First-principles data

At the LAK level, TaZrC$_{2}$ (space group P4/mmm) shows a heat of formation of -0.82 eV atom⁻¹. At the r²SCAN level, Sc$_{5}$N$_{4}$P (space group R-3m) (remark: doubtful: it includes the strain energy of another functional's geometry) shows a heat of formation of -2.00 eV atom⁻¹. According to PET-OMat-S (machine-learned potential), Sc2Ni2SnTe (space group R3m) has a heat of formation of -0.80 eV atom⁻¹. According to r2SCAN+rVV10, a two-dimensional (2D) nanosheet of TiZrHfSe$_{6}$ (remark: doubtful: it includes the strain energy of another functional's geometry) has a heat of formation of -1.39 eV atom⁻¹. According to GGA-PBE, Zn$_{5}$CdSTe$_{5}$ (space group P3m1) (remark: doubtful: it includes the strain energy of another functional's geometry) has a heat of formation of -0.36 eV atom⁻¹. At the r²SCAN level, ZrHf$_{2}$SiO$_{8}$ (space group Pmm2) (remark: doubtful: it includes the strain energy of another functional's geometry) shows a heat of formation of -3.29 eV atom⁻¹. At the GGA-PBEsol level, NiPt$_{2}$IrSi$_{4}$ (space group Pm) shows a heat of formation of -0.71 eV atom⁻¹. At the GGA-PBE level, AlGaAs$_{2}$ (space group Pmn2$_{1}$) shows a heat of formation of -0.42 eV atom⁻¹.